rev-vdW-DF2 predicts that CsTlGeCl<sub>5</sub>Br in Imm2, no. 44 (remark: without LO-TO splitting) has a highest optical phonon frequency at Γ of 278 cm^-1.